Computed values

Pb3HgTe4 (Cmmm) / DFT (LDA) (remark: doubtful: it includes the strain energy of another functional's geometry) / formation energy: -0.26 eV/atom
trigonal As2BaNi2 (P-3m1, no. 164) / TM / formation energy: -0.53 eV/atom